Calculated properties

crystal & symmetry & case & method & remark & result & measured \\
\hline
orthorhombic CaAgVO$_4$ & No. 63 & - & PBE+U & - & magnetic moment per atom 0.0 μ_B/atom & - \\
tetragonal ZrSi$_2$N$_4$ & No. 122 & - & HSE06@PBE & - & calculated min. direct gap 4.602 eV & - \\
cubic ordered In$_{0.75}$Ga$_{0.25}$As & No. 215 & with the lattice vectors of In$_3$GaP$_4$ & MACE-MPA-0 (machine-learned potential) & without LO-TO splitting & highest optical phonon frequency at Γ 265 cm-1 & - \\
orthorhombic TiZr$_2$TaSi$_4$ & No. 25 & uniaxial strain ε = +0.8% along [010] & GGA-PBE & - & d$_{max}$ from Si to its first coordination shell 3.094 Å; mean transverse strain ε$_{trans}$ -0.361 % & - \\
tetragonal Li$_3$Zn & No. 139 & - & PET-MAD-S 1.6 (machine-learned potential) & - & average volume per atom 16 Å^3/atom & - \\
orthorhombic BaSrNbZrO$_6$ & No. 47 & - & r2SCAN meta-GGA & - & theoretical density 5.980 g/cm3; mean nearest-neighbour (NN) spacing 2.210 Å; unit-cell parameter a 4.123 Å; cell length b 5.830 Å; lattice constant c 5.835 Å; average distance from the Zr site to its 6 nearest neighbors 2.089 Å & - \\
tetragonal In$_2$GaAlN$_4$ & No. 115 & - & r2SCAN meta-GGA & - & theoretical density 6.058 g/cm3; mean nearest-neighbour (NN) spacing 1.997 Å; unit-cell parameter a 3.319 Å; lattice constant c 9.516 Å; average distance from the N site to its 4 nearest neighbors 2.046 Å & - \\
YAl7N8 & Cmmm & - & PET-OMat-S+D3(BJ) (machine-learned potential) & - & average volume per atom 9 Å^3/atom & - \\
cubic CsRbZrCl$_6$ & No. 216 & uniaxial strain ε = +1.6% along [110] & PET-OMAD-S (machine-learned potential) & - & strain energy 0.353 meV/atom; tension-positive uniaxial stress 0.223 GPa & - \\
tetragonal Mn$_2$CoFe & No. 123 & - & TPSS & - & magnetic moment per atom 1.8 μ_B/atom & - \\
tetragonal La$_2$RuAlO$_6$ & No. 87 & - & GGA-PBEsol & - & magnetic moment per atom 0.1 μ_B/atom & - \\
orthorhombic ZrSi$_2$O$_6$ & No. 21 & - & GLLB-SC & - & calculated band-gap energy 9.0 eV & - \\
tetragonal YAg$_2$B$_2$C & No. 139 & - & GGA-PBE & - & calculated band-gap energy 0.0 eV & - \\
B2 MnAu & No. 221 & ε$_{biax}$ = -1.5% in the (111) plane & GGA-PBE & - & calculated band-gap energy 0.0 eV & unstrained MnAu (phase not stated): band gap = 0 eV (metallic, no gap) \\
trigonal Si$_3$CGe$_2$ & No. 156 & ε$_{biax}$ = -1.5% in the (10$\bar{1}$0) plane & GGA-PBEsol & - & average volume per atom 17 Å^3/atom & - \\
rhombohedral AgCuPdSn & No. 160 & at 9 GPa & r2SCAN meta-GGA & - & ΔV/V -6.070 % & - \\
CrTaS4 & Cmmm & +1.5% uniaxial strain along [010] & GGA-PBE & - & average DOS within approximately ±0.2 eV of the Fermi level 0.381 states/eV per atom; spin polarization around the Fermi energy 53.41 %; largest on-site spin moment 2.327 μB & - \\
ScGaAl2N4 & Pm & +1.8% shear strain between [001] and [010] & PW91 & - & CBM effective mass 0.31 m_0 & - \\
Ni2SeS & P-6m2 & +3.6% shear strain between [1-100] and [0001] & GGA-PBE & - & mean nearest-neighbour (NN) spacing 2.385 Å; shortest bond length from S to its first coordination sphere 2.352 Å; d$_{max}$ from S to its first coordination shell 2.500 Å & - \\
AlP & F-43m & on the lattice of AlAs & PET-MAD-S 1.6 (machine-learned potential) & - & K$_0$ 53 GPa & unstrained AlP (F-43m): bulk modulus = 95 GPa \\
orthorhombic MgSiP$_2$ & No. 33 & - & DFT-LDA & - & theoretical density 2.317 g/cm3; mean nearest-neighbour (NN) spacing 2.300 Å; unit-cell parameter a 6.519 Å; cell length b 7.988 Å; lattice constant c 6.295 Å; average distance from the P site to its 2 nearest neighbors 2.242 Å & MgSiP2 (chalcopyrite, I-42d): density = 2.3 g/cm³ (298 K, X-ray) \\
tetragonal Sr$_2$TiSnO$_6$ & No. 123 & at 5 GPa & GGA-PBEsol & doubtful & hole effective mass m$_h$* harmonically averaged over directions 1.058 m_0 & - \\
CuBiO2 & P4mm & at 4 GPa & MACE-MPA-0 (machine-learned potential) & - & average volume per atom 14 Å^3/atom & - \\
SnPtSe4 & P-3m1 & +1.5% biaxial strain in the (0001) plane, other dimensions held & rVV10 & - & mean nearest-neighbour (NN) spacing 2.698 Å; shortest bond length from Sn to its first coordination sphere 2.794 Å; d$_{max}$ from Sn to its first coordination shell 2.794 Å & - \\
orthorhombic SrHfMn$_2$Ga$_{10}$ & No. 47 & - & MACE-MPA-0 (machine-learned potential) & - & K$_0$ 63 GPa & - \\
hexagonal Ca$_3$BPO$_3$ & No. 194 & - & GGA-PBEsol & - & isotropic shear modulus μ (Hill approximation) 46.52 GPa; modulus of elasticity (Hill average) 114.3 GPa; single-crystal elastic constant C11 165.7 GPa; single-crystal elastic constant C12 45.88 GPa; single-crystal elastic constant C13 31.80 GPa & - \\
hexagonal Ta$_3$SnS$_6$ & No. 193 & ε$_{biax}$ = -1.6% in the (11$\bar{2}$0) plane & GGA-PBEsol & - & unit-cell parameter a 5.669 Å; lattice constant c 14.27 Å; theoretical density 7.061 g/cm3; mean nearest-neighbour (NN) spacing 2.481 Å; shortest bond length from Ta to its first coordination sphere 2.444 Å; d$_{max}$ from Ta to its first coordination shell 2.483 Å & - \\
hexagonal Ti$_2$AlN & No. 194 & ε$_{biax}$ = -1% in the (0001) plane & GGA-PBEsol & - & perpendicular strain ε$_⊥$ along the (0001) normal 0.618 % & - \\
trigonal WMoS$_2$Se$_2$ & No. 156 & ε$_{biax}$ = +3% in the (0001) plane & PBE+D3(BJ) & without LO-TO splitting & highest optical phonon frequency at Γ 424 cm-1 & - \\
hexagonal Sc$_5$Ru$_3$ & No. 193 & - & GGA-PBE & - & average volume per atom 19 Å^3/atom & - \\
hexagonal Hf$_2$Al$_3$C$_4$ & No. 194 & strained +5.4% in shear between [0001] and [1$\bar{1}$00] & DFT-LDA & - & average DOS within approximately ±0.4 eV of the Fermi level 0.103 states/eV per atom & - \\
orthorhombic WVO$_4$ & No. 65 & uniaxial strain ε = +1% along [010] & PET-OMat-S (machine-learned potential) & doubtful: it relaxed to a cell whose proportions differ from the given one's by over 8% & average volume per atom 12 Å^3/atom & - \\